Ca6In5 (Immm) by r2SCAN meta-GGA => interband ε2 (3 eV) 8.2, interband ε2 (5 eV) 3.8
ScCrNi4 (F-43m) by r2SCAN meta-GGA => site moments (Cr) 3.52 μB, site moments (Ni) 0.51 μB